Relaxed structures from a DFT study of Rh on Pd's site at the 1/2⟨110⟩ edge dislocation in Pd (Fm-3m)

They can include metastable forms and reference structures, such as a clean host or a free molecule. Learned potentials proposed many of the starting structures, and made any amorphous part.

The defect in the dipole's cell (Pd743Rh), relaxed in PBEsol with the first 506 atoms held:
744
Lattice="42.7653 0 0 0.0709 26.8455 2.3746 0 0 9.4982" pbc="T T T"
Pd 19.952 1.072 0.744
Pd 17.099 1.223 0.717
Pd 42.672 1.163 0.729
Pd 2.759 1.301 0.702
Pd 5.615 1.403 0.681
Pd 8.49 1.445 0.675
Pd 11.375 1.429 0.677
Pd 14.242 1.353 0.69
Pd 28.56 7.422 0.691
Pd 31.296 7.415 0.692
Pd 34.032 7.45 0.688
Pd 25.825 7.469 0.686
Pd 36.768 7.527 0.678
Pd 23.094 7.56 0.677
Pd 17.703 7.836 0.699
Pd 2.09 7.926 0.721
Pd 28.476 0.742 0.797
Pd 25.638 0.809 0.789
Pd 22.799 0.926 0.769
Pd 15.075 7.994 0.783
Pd 4.701 8.055 0.832
Pd 12.482 8.064 0.921
Pd 9.889 8.043 1.013
Pd 7.291 8.064 0.969
Pd 1.243 3.424 1.444
Pd 15.761 3.484 1.424
Pd 4.111 3.552 1.403
Pd 7.01 3.616 1.367
Pd 9.948 3.619 1.358
Pd 12.875 3.589 1.381
Pd 29.904 2.946 1.537
Pd 27.099 2.981 1.532
Pd 32.707 2.965 1.535
Pd 35.514 3.035 1.523
Pd 24.288 3.066 1.517
Pd 38.33 3.146 1.502
Pd 21.464 3.19 1.493
Pd 18.623 3.336 1.463
Pd 41.16 3.28 1.475
Pd 27.237 9.691 1.487
Pd 24.538 9.759 1.493
Pd 21.853 9.876 1.502
Pd 19.187 10.027 1.525
Pd 0.616 10.122 1.538
Pd 16.535 10.191 1.566
Pd 3.267 10.27 1.586
Pd 5.924 10.349 1.65
Pd 13.882 10.313 1.624
Pd 22.004 16.691 1.582
Pd 19.348 16.853 1.617
Pd 16.674 16.993 1.633
Pd 5.872 17.128 1.643
Pd 11.281 17.143 1.644
Pd 13.982 17.092 1.639
Pd 8.577 17.154 1.645
Pd 11.226 10.348 1.686
Pd 8.577 10.352 1.699
Pd 8.475 5.786 1.98
Pd 11.438 5.781 2
Pd 14.426 5.729 2.107
Pd 5.493 5.775 2.059
Pd 39.642 5.413 2.242
Pd 20.17 5.457 2.229
Pd 42.453 5.544 2.21
Pd 17.334 5.599 2.187
Pd 2.546 5.68 2.16
Pd 25.754 5.236 2.28
Pd 28.529 5.183 2.29
Pd 31.3 5.176 2.292
Pd 34.073 5.216 2.284
Pd 22.97 5.331 2.259
Pd 36.852 5.298 2.267
Pd 25.925 11.978 2.299
Pd 23.247 12.076 2.317
Pd 20.579 12.222 2.337
Pd 4.317 26.004 2.342
Pd 12.827 26.043 2.337
Pd 7.152 26.075 2.332
Pd 9.99 26.089 2.332
Pd 17.918 12.384 2.362
Pd 1.894 12.47 2.375
Pd 15.253 12.525 2.39
Pd 4.564 12.58 2.404
Pd 7.238 12.622 2.434
Pd 9.909 12.623 2.443
Pd 12.581 12.602 2.422
Pd 23.479 18.884 2.389
Pd 20.831 19.043 2.447
Pd 4.473 19.346 2.444
Pd 15.414 19.299 2.449
Pd 7.209 19.397 2.438
Pd 9.945 19.406 2.438
Pd 12.681 19.374 2.441
Pd 24.215 25.512 2.43
Pd 21.361 25.654 2.402
Pd 18.509 25.806 2.376
Pd 1.48 25.888 2.362
Pd 15.665 25.943 2.352
Pd 18.136 19.185 2.457
Pd 9.933 1.444 3.05
Pd 21.734 7.62 3.048
Pd 38.132 7.58 3.047
Pd 40.849 7.706 3.042
Pd 21.376 0.997 3.132
Pd 18.526 1.148 3.105
Pd 41.248 1.09 3.115
Pd 1.333 1.235 3.09
Pd 15.671 1.293 3.078
Pd 4.186 1.359 3.065
Pd 7.05 1.432 3.051
Pd 12.811 1.399 3.056
Pd 27.192 7.44 3.064
Pd 29.928 7.414 3.066
Pd 32.664 7.428 3.065
Pd 24.458 7.51 3.056
Pd 35.4 7.484 3.058
Pd 0.767 7.849 3.065
Pd 19.036 7.759 3.056
Pd 16.382 7.917 3.107
Pd 3.401 8 3.143
Pd 24.613 14.282 3.111
Pd 21.947 14.417 3.14
Pd 27.057 0.769 3.169
Pd 24.219 0.863 3.154
Pd 13.777 8.047 3.224
Pd 19.286 14.579 3.166
Pd 16.62 14.729 3.186
Pd 3.207 14.797 3.197
Pd 13.942 14.833 3.203
Pd 5.89 14.87 3.212
Pd 8.575 14.893 3.223
Pd 11.259 14.882 3.219
Pd 3.027 21.535 3.233
Pd 16.91 21.475 3.249
Pd 5.805 21.612 3.218
Pd 8.577 21.646 3.212
Pd 11.348 21.633 3.215
Pd 14.124 21.575 3.226
Pd 5.997 8.076 3.279
Pd 22.554 21.204 3.323
Pd 19.713 21.346 3.279
Pd 8.589 8.047 3.383
Pd 11.187 8.053 3.356
Pd 8.476 3.621 3.733
Pd 11.417 3.611 3.74
Pd 17.194 3.412 3.819
Pd 42.581 3.352 3.835
Pd 2.674 3.493 3.799
Pd 14.322 3.546 3.776
Pd 5.555 3.595 3.758
Pd 31.305 2.949 3.912
Pd 25.695 3.018 3.901
Pd 28.502 2.957 3.91
Pd 34.11 2.994 3.905
Pd 22.878 3.124 3.88
Pd 36.921 3.086 3.888
Pd 39.743 3.211 3.863
Pd 20.046 3.261 3.853
Pd 25.887 9.719 3.865
Pd 28.589 9.673 3.86
Pd 23.193 9.812 3.871
Pd 20.518 9.949 3.886
Pd 42.053 10.044 3.894
Pd 17.86 10.109 3.918
Pd 1.941 10.2 3.935
Pd 23.329 16.611 3.933
Pd 4.595 10.321 3.991
Pd 12.553 10.34 4.032
Pd 15.209 10.262 3.968
Pd 20.678 16.774 3.976
Pd 18.014 16.927 4.001
Pd 15.33 17.049 4.011
Pd 4.52 17.098 4.015
Pd 7.224 17.146 4.019
Pd 12.632 17.124 4.016
Pd 9.929 17.153 4.02
Pd 21.264 23.466 4.046
Pd 18.42 23.614 4.015
Pd 15.594 23.741 3.99
Pd 4.367 23.796 3.978
Pd 12.782 23.831 3.973
Pd 7.174 23.86 3.968
Pd 9.977 23.872 3.967
Pd 9.901 10.349 4.076
Pd 7.252 10.355 4.055
Pd 24.128 23.321 4.086
Pd 6.989 5.788 4.382
Pd 9.954 5.783 4.352
Pd 12.933 5.767 4.423
Pd 4.006 5.738 4.491
Pd 15.892 5.67 4.529
Pd 24.363 5.279 4.645
Pd 21.572 5.391 4.62
Pd 38.245 5.352 4.63
Pd 18.758 5.527 4.585
Pd 41.043 5.477 4.601
Pd 1.108 5.613 4.563
Pd 27.142 5.204 4.661
Pd 29.914 5.174 4.666
Pd 32.686 5.19 4.664
Pd 35.461 5.252 4.652
Pd 24.585 12.019 4.683
Pd 21.912 12.145 4.7
Pd 19.249 12.303 4.723
Pd 17.086 25.878 4.738
Pd 2.899 25.951 4.726
Pd 5.735 26.046 4.71
Pd 14.246 25.999 4.718
Pd 8.571 26.089 4.706
Pd 11.409 26.073 4.708
Pd 3.228 12.533 4.763
Pd 16.587 12.46 4.75
Pd 5.901 12.609 4.794
Pd 8.574 12.625 4.817
Pd 11.244 12.617 4.81
Pd 13.917 12.572 4.78
Pd 22.162 18.965 4.8
Pd 19.489 19.117 4.83
Pd 16.778 19.246 4.829
Pd 14.048 19.342 4.819
Pd 5.841 19.377 4.815
Pd 8.577 19.406 4.812
Pd 11.313 19.395 4.813
Pd 25.645 25.455 4.817
Pd 22.787 25.58 4.791
Pd 19.934 25.73 4.764
Pd 5.615 1.403 5.43
Pd 8.49 1.445 5.424
Pd 11.375 1.429 5.426
Pd 14.242 1.353 5.44
Pd 28.56 7.422 5.44
Pd 31.296 7.415 5.441
Pd 34.032 7.45 5.437
Pd 25.825 7.469 5.435
Pd 36.768 7.527 5.427
Pd 23.094 7.56 5.426
Pd 39.493 7.641 5.417
Pd 20.381 7.686 5.423
Pd 17.703 7.836 5.448
Pd 42.196 7.776 5.423
Pd 28.476 0.742 5.546
Pd 25.638 0.809 5.538
Pd 22.799 0.926 5.518
Pd 19.952 1.072 5.493
Pd 17.099 1.223 5.466
Pd 42.672 1.163 5.478
Pd 2.759 1.301 5.452
Pd 2.09 7.926 5.47
Pd 15.075 7.994 5.532
Pd 23.279 14.343 5.501
Pd 20.617 14.498 5.528
Pd 4.701 8.055 5.581
Pd 17.954 14.658 5.551
Pd 4.548 14.841 5.579
Pd 15.282 14.788 5.569
Pd 7.233 14.886 5.593
Pd 9.917 14.891 5.597
Pd 12.601 14.864 5.586
Pd 18.308 21.413 5.638
Pd 15.515 21.529 5.611
Pd 4.417 21.579 5.599
Pd 7.191 21.635 5.588
Pd 9.963 21.645 5.587
Pd 12.735 21.609 5.594
Pd 7.291 8.064 5.718
Pd 12.482 8.064 5.67
Pd 24 21.135 5.733
Pd 21.126 21.276 5.673
Pd 9.889 8.043 5.763
Pd 7.01 3.616 6.116
Pd 9.948 3.619 6.107
Pd 12.875 3.589 6.13
Pd 21.464 3.19 6.242
Pd 18.623 3.336 6.212
Pd 41.16 3.28 6.225
Pd 1.243 3.424 6.193
Pd 15.761 3.484 6.173
Pd 4.111 3.552 6.153
Pd 27.237 9.691 6.236
Pd 24.538 9.759 6.242
Pd 29.904 2.946 6.286
Pd 27.099 2.981 6.281
Pd 32.707 2.965 6.284
Pd 35.514 3.035 6.272
Pd 24.288 3.066 6.266
Pd 38.33 3.146 6.251
Pd 21.853 9.876 6.251
Pd 19.187 10.027 6.274
Pd 0.616 10.122 6.287
Pd 16.535 10.191 6.316
Pd 3.267 10.27 6.336
Pd 22.004 16.691 6.331
Pd 5.771 23.834 6.346
Pd 8.575 23.873 6.341
Pd 11.379 23.858 6.343
Pd 5.924 10.349 6.399
Pd 11.226 10.348 6.435
Pd 13.882 10.313 6.373
Pd 8.577 10.352 6.448
Pd 19.348 16.853 6.366
Pd 16.674 16.993 6.382
Pd 5.872 17.128 6.392
Pd 11.281 17.143 6.393
Pd 13.982 17.092 6.388
Pd 8.577 17.154 6.395
Pd 22.693 23.391 6.439
Pd 19.839 23.541 6.404
Pd 2.961 23.748 6.362
Pd 17.005 23.681 6.376
Pd 14.187 23.792 6.355
Pd 8.475 5.786 6.729
Pd 11.438 5.781 6.749
Pd 5.493 5.775 6.808
Pd 17.334 5.599 6.937
Pd 2.546 5.68 6.909
Pd 14.426 5.729 6.856
Pd 25.754 5.236 7.029
Pd 28.529 5.183 7.039
Pd 31.3 5.176 7.041
Pd 34.073 5.216 7.034
Pd 22.97 5.331 7.008
Pd 36.852 5.298 7.016
Pd 39.642 5.413 6.991
Pd 20.17 5.457 6.978
Pd 42.453 5.544 6.959
Pd 25.925 11.978 7.048
Pd 23.247 12.076 7.066
Pd 20.579 12.222 7.086
Pd 17.918 12.384 7.111
Pd 1.894 12.47 7.124
Pd 15.253 12.525 7.139
Pd 23.479 18.884 7.138
Pd 18.509 25.806 7.125
Pd 1.48 25.888 7.111
Pd 15.665 25.943 7.102
Pd 4.317 26.004 7.091
Pd 12.827 26.043 7.086
Pd 7.152 26.075 7.082
Pd 9.99 26.089 7.081
Pd 4.564 12.58 7.153
Pd 7.238 12.622 7.183
Pd 9.909 12.623 7.192
Pd 12.581 12.602 7.171
Pd 20.831 19.043 7.196
Pd 18.136 19.185 7.206
Pd 4.473 19.346 7.193
Pd 15.414 19.299 7.198
Pd 7.209 19.397 7.187
Pd 9.945 19.406 7.187
Pd 12.681 19.374 7.19
Pd 24.215 25.512 7.179
Pd 21.361 25.654 7.152
Pd 1.333 1.235 7.839
Pd 15.671 1.293 7.827
Pd 4.186 1.359 7.814
Pd 7.05 1.432 7.799
Pd 9.933 1.444 7.799
Pd 12.811 1.399 7.805
Pd 27.192 7.44 7.813
Pd 29.928 7.414 7.815
Pd 32.664 7.428 7.814
Pd 24.458 7.51 7.805
Pd 35.4 7.484 7.807
Pd 21.734 7.62 7.797
Pd 38.132 7.58 7.796
Pd 40.849 7.706 7.791
Pd 0.767 7.849 7.814
Pd 19.036 7.759 7.804
Pd 27.057 0.769 7.918
Pd 24.219 0.863 7.903
Pd 21.376 0.997 7.88
Pd 18.526 1.148 7.854
Pd 41.248 1.09 7.864
Pd 16.382 7.917 7.856
Pd 3.401 8 7.892
Pd 24.613 14.282 7.861
Pd 21.947 14.417 7.889
Pd 19.286 14.579 7.915
Pd 16.62 14.729 7.935
Pd 3.207 14.797 7.946
Pd 13.777 8.047 7.973
Pd 5.997 8.076 8.028
Pd 13.942 14.833 7.953
Pd 5.89 14.87 7.961
Pd 8.575 14.893 7.972
Pd 11.259 14.883 7.968
Pd 19.713 21.346 8.029
Pd 3.027 21.535 7.982
Pd 16.91 21.475 7.998
Pd 5.805 21.612 7.967
Pd 8.577 21.646 7.961
Pd 11.348 21.633 7.964
Pd 14.124 21.575 7.975
Pd 8.589 8.047 8.132
Pd 11.187 8.053 8.105
Pd 22.554 21.204 8.073
Pd 2.674 3.493 8.548
Pd 14.322 3.546 8.525
Pd 5.555 3.595 8.507
Pd 8.476 3.621 8.482
Pd 11.417 3.611 8.489
Pd 22.878 3.124 8.629
Pd 36.921 3.086 8.637
Pd 39.743 3.211 8.612
Pd 20.046 3.261 8.602
Pd 17.194 3.412 8.568
Pd 42.581 3.352 8.584
Pd 25.887 9.719 8.614
Pd 28.589 9.673 8.609
Pd 23.193 9.812 8.62
Pd 20.518 9.949 8.635
Pd 42.053 10.044 8.642
Pd 31.305 2.949 8.66
Pd 25.695 3.018 8.65
Pd 28.502 2.957 8.659
Pd 34.11 2.994 8.654
Pd 17.86 10.109 8.667
Pd 1.941 10.2 8.684
Pd 4.595 10.321 8.74
Pd 15.209 10.262 8.717
Pd 23.329 16.611 8.682
Pd 20.678 16.774 8.725
Pd 18.014 16.927 8.75
Pd 15.594 23.741 8.739
Pd 4.367 23.796 8.727
Pd 12.782 23.831 8.722
Pd 7.174 23.86 8.717
Pd 9.977 23.872 8.716
Pd 9.901 10.349 8.825
Pd 12.553 10.34 8.781
Pd 7.252 10.355 8.804
Pd 15.33 17.049 8.76
Pd 4.52 17.098 8.764
Pd 7.224 17.146 8.768
Pd 12.632 17.124 8.765
Pd 9.929 17.153 8.769
Pd 24.128 23.321 8.835
Pd 21.264 23.466 8.795
Pd 18.42 23.614 8.764
Pd 6.989 5.788 9.131
Pd 9.954 5.783 9.101
Pd 4.006 5.738 9.24
Pd 12.933 5.767 9.172
Pd 18.758 5.527 9.334
Pd 1.108 5.613 9.312
Pd 15.892 5.67 9.278
Pd 27.142 5.204 9.41
Pd 29.914 5.174 9.415
Pd 32.686 5.19 9.413
Pd 24.363 5.279 9.394
Pd 35.461 5.252 9.401
Pd 21.572 5.391 9.368
Pd 38.245 5.352 9.379
Pd 41.043 5.477 9.35
Pd 24.585 12.02 9.431
Pd 21.912 12.145 9.449
Pd 19.249 12.303 9.472
Pd 3.228 12.533 9.512
Pd 16.587 12.46 9.499
Pd 5.901 12.609 9.543
Pd 13.917 12.572 9.529
Pd 22.162 18.965 9.549
Pd 22.787 25.58 9.54
Pd 19.934 25.73 9.513
Pd 17.086 25.878 9.487
Pd 2.899 25.951 9.474
Pd 5.735 26.046 9.459
Pd 14.246 25.999 9.467
Pd 8.571 26.089 9.455
Pd 11.409 26.073 9.457
Pd 8.574 12.625 9.566
Pd 11.244 12.617 9.559
Pd 19.489 19.117 9.579
Pd 16.778 19.246 9.578
Pd 14.048 19.342 9.568
Pd 5.841 19.377 9.564
Pd 8.577 19.406 9.561
Pd 11.313 19.395 9.562
Pd 25.645 25.455 9.565
Pd 39.493 7.641 10.166
Pd 20.381 7.686 10.172
Pd 42.196 7.776 10.172
Pd 23.279 14.343 10.25
Pd 20.617 14.498 10.277
Pd 17.954 14.658 10.3
Pd 4.548 14.841 10.328
Pd 15.282 14.788 10.318
Pd 7.233 14.886 10.342
Pd 9.917 14.891 10.346
Pd 12.601 14.864 10.335
Pd 4.417 21.579 10.348
Pd 7.191 21.635 10.337
Pd 9.963 21.645 10.336
Pd 12.735 21.609 10.343
Pd 21.126 21.276 10.422
Pd 18.308 21.413 10.386
Pd 15.515 21.529 10.36
Pd 24 21.135 10.482
Pd 2.961 23.748 11.111
Pd 17.005 23.681 11.125
Pd 5.771 23.834 11.095
Pd 14.187 23.792 11.104
Pd 8.575 23.873 11.09
Pd 11.379 23.858 11.092
Pd 22.693 23.391 11.188
Pd 19.839 23.541 11.153
Pd 31.315 0.733 0.798
Pd 34.151 0.782 0.793
Pd 36.985 0.884 0.775
Pd 39.825 1.018 0.752
Pd 29.941 9.666 1.484
Pd 32.646 9.679 1.485
Pd 35.35 9.733 1.488
Pd 38.044 9.833 1.491
Pd 40.721 9.968 1.505
Pd 24.656 16.544 1.531
Pd 27.313 16.476 1.468
Pd 32.61 16.467 1.456
Pd 35.268 16.517 1.51
Pd 37.926 16.638 1.568
Pd 40.579 16.796 1.609
Pd 0.483 16.94 1.631
Pd 3.171 17.056 1.638
Pd 28.675 18.769 2.142
Pd 31.275 18.772 2.13
Pd 33.872 18.755 2.217
Pd 28.609 11.935 2.285
Pd 31.293 11.93 2.282
Pd 33.978 11.959 2.293
Pd 36.66 12.039 2.306
Pd 39.333 12.167 2.323
Pd 41.997 12.32 2.347
Pd 26.084 18.765 2.268
Pd 36.46 18.829 2.354
Pd 39.1 18.989 2.434
Pd 35.702 25.47 2.436
Pd 38.551 25.601 2.406
Pd 41.401 25.748 2.383
Pd 41.787 19.131 2.456
Pd 1.74 19.254 2.453
Pd 27.076 25.413 2.451
Pd 29.956 25.377 2.456
Pd 32.842 25.393 2.455
Pd 38.405 0.949 3.138
Pd 27.286 14.214 3.08
Pd 29.957 14.197 3.061
Pd 32.628 14.202 3.072
Pd 35.302 14.255 3.098
Pd 37.972 14.366 3.129
Pd 29.896 0.73 3.173
Pd 32.733 0.75 3.172
Pd 35.567 0.828 3.16
Pd 40.634 14.519 3.157
Pd 0.533 14.671 3.18
Pd 37.339 21.152 3.328
Pd 40.195 21.293 3.284
Pd 0.238 21.423 3.255
Pd 25.472 21.079 3.41
Pd 34.399 21.051 3.438
Pd 28.462 21.038 3.516
Pd 31.421 21.035 3.531
Pd 28.64 16.471 3.816
Pd 31.288 16.469 3.809
Pd 31.294 9.668 3.859
Pd 33.999 9.7 3.861
Pd 36.698 9.777 3.864
Pd 39.385 9.897 3.871
Pd 25.984 16.498 3.875
Pd 33.943 16.48 3.857
Pd 36.599 16.566 3.917
Pd 39.249 16.718 3.965
Pd 41.911 16.87 3.997
Pd 1.825 17.003 4.01
Pd 38.639 23.412 4.047
Pd 41.488 23.557 4.021
Pd 1.552 23.69 3.998
Pd 27.017 23.223 4.129
Pd 32.884 23.206 4.141
Pd 35.777 23.279 4.096
Pd 29.946 23.202 4.151
Pd 29.977 18.777 4.493
Pd 32.578 18.754 4.543
Pd 27.38 18.756 4.573
Pd 29.951 11.928 4.656
Pd 32.636 11.938 4.66
Pd 27.267 11.951 4.666
Pd 35.32 11.99 4.674
Pd 37.998 12.098 4.689
Pd 40.665 12.243 4.71
Pd 0.562 12.398 4.736
Pd 24.786 18.811 4.71
Pd 35.164 18.776 4.68
Pd 42.824 25.819 4.746
Pd 37.771 18.914 4.784
Pd 40.437 19.063 4.825
Pd 0.378 19.195 4.831
Pd 3.105 19.305 4.823
Pd 28.514 25.387 4.83
Pd 31.401 25.376 4.831
Pd 34.273 25.425 4.823
Pd 37.127 25.534 4.796
Pd 39.976 25.674 4.768
Pd 28.623 14.201 5.442
Pd 31.293 14.195 5.438
Pd 31.315 0.732 5.547
Pd 34.15 0.781 5.542
Pd 36.984 0.883 5.525
Pd 39.826 1.019 5.501
Pd 25.95 14.239 5.47
Pd 33.966 14.218 5.459
Pd 36.638 14.302 5.489
Pd 39.302 14.443 5.518
Pd 41.965 14.597 5.544
Pd 1.868 14.739 5.563
Pd 41.602 21.36 5.643
Pd 1.634 21.482 5.617
Pd 35.89 21.095 5.749
Pd 38.777 21.225 5.676
Pd 26.969 21.047 5.845
Pd 29.942 21.036 5.908
Pd 32.912 21.028 5.875
Pd 29.941 9.666 6.233
Pd 32.647 9.679 6.234
Pd 35.35 9.732 6.238
Pd 38.043 9.834 6.241
Pd 27.314 16.477 6.217
Pd 29.965 16.472 6.179
Pd 32.614 16.465 6.201
Pd 40.721 9.969 6.254
Pd 24.656 16.544 6.281
Pd 35.273 16.509 6.263
Pd 37.923 16.644 6.317
Pd 40.578 16.797 6.358
Pd 0.482 16.94 6.38
Pd 3.171 17.056 6.387
Pd 37.214 23.346 6.445
Pd 40.068 23.487 6.408
Pd 0.14 23.626 6.383
Pd 28.477 23.206 6.519
Pd 31.419 23.198 6.522
Pd 34.337 23.222 6.5
Pd 25.568 23.262 6.483
Pd 28.677 18.768 6.894
Pd 31.279 18.77 6.879
Pd 28.609 11.935 7.034
Pd 31.293 11.929 7.031
Pd 33.978 11.959 7.042
Pd 33.874 18.737 6.995
Pd 26.084 18.765 7.017
Pd 36.66 12.041 7.056
Pd 39.331 12.17 7.073
Pd 41.996 12.321 7.097
Pd 36.463 18.847 7.129
Pd 41.401 25.748 7.132
Pd 39.104 18.993 7.185
Pd 41.788 19.132 7.207
Pd 1.741 19.254 7.202
Pd 27.077 25.412 7.2
Pd 29.957 25.374 7.205
Pd 32.84 25.389 7.203
Pd 35.7 25.471 7.186
Pd 38.553 25.604 7.157
Pd 27.287 14.214 7.829
Pd 29.959 14.197 7.81
Pd 32.629 14.206 7.822
Pd 29.896 0.73 7.922
Pd 32.733 0.75 7.921
Pd 35.567 0.826 7.909
Pd 38.404 0.948 7.887
Pd 35.302 14.254 7.85
Pd 37.967 14.379 7.88
Pd 40.632 14.521 7.906
Pd 0.533 14.671 7.928
Pd 40.198 21.296 8.033
Pd 0.239 21.424 8.004
Pd 37.352 21.167 8.078
Pd 34.413 21.018 8.204
Pd 25.473 21.079 8.16
Pd 28.46 21.038 8.264
Pd 31.414 21.033 8.275
Pd 31.294 9.668 8.608
Pd 33.998 9.7 8.61
Pd 36.698 9.778 8.613
Pd 39.385 9.899 8.62
Pd 25.984 16.498 8.624
Pd 28.641 16.472 8.566
Pd 31.288 16.472 8.559
Pd 33.942 16.485 8.612
Pd 36.594 16.584 8.669
Pd 39.25 16.723 8.715
Pd 41.911 16.871 8.746
Pd 1.552 23.69 8.746
Pd 1.825 17.003 8.759
Pd 35.774 23.273 8.844
Pd 38.645 23.417 8.801
Pd 41.49 23.559 8.77
Pd 27.017 23.224 8.878
Pd 29.947 23.201 8.9
Pd 32.886 23.199 8.884
Pd 29.983 18.779 9.243
Pd 27.379 18.756 9.322
Pd 32.593 18.761 9.299
Pd 29.951 11.928 9.405
Pd 32.635 11.939 9.409
Pd 27.267 11.951 9.415
Pd 35.32 11.991 9.423
Pd 37.998 12.101 9.437
Rh 35.169 18.746 9.427
Pd 40.665 12.243 9.458
Pd 0.562 12.398 9.485
Pd 24.785 18.811 9.459
Pd 37.762 18.923 9.53
Pd 37.126 25.531 9.546
Pd 39.978 25.676 9.519
Pd 42.825 25.82 9.496
Pd 40.434 19.064 9.575
Pd 0.38 19.196 9.58
Pd 3.107 19.305 9.572
Pd 28.515 25.387 9.578
Pd 31.402 25.376 9.579
Pd 34.271 25.421 9.572
Pd 25.95 14.239 10.219
Pd 28.623 14.201 10.191
Pd 31.292 14.197 10.187
Pd 33.964 14.219 10.21
Pd 36.637 14.305 10.238
Pd 39.304 14.442 10.266
Pd 41.966 14.597 10.292
Pd 1.869 14.739 10.312
Pd 38.78 21.227 10.427
Pd 41.604 21.36 10.392
Pd 1.635 21.482 10.367
Pd 35.872 21.06 10.487
Pd 26.969 21.047 10.595
Pd 32.89 21.042 10.623
Pd 29.941 21.039 10.658
Pd 29.964 16.472 10.928
Pd 0.14 23.626 11.133
Pd 34.338 23.227 11.242
Pd 25.568 23.262 11.232
Pd 37.204 23.331 11.189
Pd 40.068 23.487 11.158
Pd 28.476 23.208 11.268
Pd 31.416 23.205 11.274
